DFT results

DFT-PBE run on TaAl12, slab cut parallel to the (001) plane, around 8 angstroms thick, outermost aluminum swapped out for titanium (remark: doubtful) finished: density of states within about 0.2 eV of the Fermi level = 0.998 states/eV per atom
DFT-PBE run on (1 1 1)-oriented LaIn3 surface [Pm-3m], thickness t = 5.4 Å (remark: doubtful: it includes the strain energy of another functional's geometry) finished: surface energy = 0.72 J/m2